SCAN gives RbKS (space group #62) a volume of 32 Å³/atom. GGA-PBEsol gives RhIn3 (space group Cmcm) (at 4 GPa) a volume of 19 Å³/atom. HSE06+D3 gives bismuth selenide chloride (BiSeCl) (space group #11) a theoretical smallest direct gap of 2.316 eV and a median energy of the optical transitions of 5.287 eV. GGA-PBEsol predicts that CoPd<sub>3</sub> (space group #59) (parallel (FM) spin order) has a density of states within about 0.4 eV of the Fermi level of 1.339 states/eV per atom, a spin polarisation near the Fermi level of -62.14 % and a largest spin moment on one atom of 2.071 μB. As measured, CoPd3 (phase not stated) has an ordered moment of 1.92 μB (for Co, neutron diffraction). optB88-vdW predicts that cupric molybdate (CuMoO<sub>4</sub>) (space group #63) (+0.8% [100] uniaxial strain) has a largest spin moment on one atom of 0.585 μB. MACE-MPA-0 (machine-learned potential) gives HfZr4MoSi4 (space group P4/m) a lowest optical phonon at the zone centre (negative if imaginary) of 78.23 cm⁻¹. r²SCAN predicts that Ni<sub>5</sub>GaP (space group #123) (under biaxial strain of +2% in the (100) plane, other dimensions fixed) has a density of states within about 0.2 eV of the Fermi level of 0.185 states/eV per atom, an energy relative to the unstrained cell of 12.36 meV/atom and a mean in-plane stress, positive in tension of 8.316 GPa. PET-OMat-S (machine-learned potential) gives MoV<sub>2</sub>C (space group #63) (remark: without LO-TO splitting) a top optical phonon of 548 cm-1.